θ-aluminum(III) oxide, v(O)-v(Al), charge 0, spin 1/2, on the Al site with 4 O at a mean 1.77 Å and the O site with 3 Al at a mean 1.83 Å, about Cs symmetry, nucleus: Al with 4 O at 1.73 to 1.80 Å, 3.21 Å from the atom with the most spin by HSE06 (remark: the isotropic part lacks core polarization) → isotropic hyperfine parameter a for ²⁷Al -0.40 MHz, ²⁷Al dipolar hyperfine coupling b (A∥ = a_iso + 2b) 0.59 MHz
wurtzite AlN (P63mc), vacancy of Al next to a vacancy of N, charge -1, spin 1/2, about Cs symmetry, nucleus: Al with 4 N at 1.88 to 1.90 Å, 3.02 Å from the atom with the most spin, mean of 2 alike by DD-PBE0 on HSE06 geometries (remark: the isotropic part lacks core polarization) → isotropic hyperfine parameter a for ²⁷Al 6.02 MHz, ²⁷Al dipolar hyperfine coupling b (A∥ = a_iso + 2b) 0.47 MHz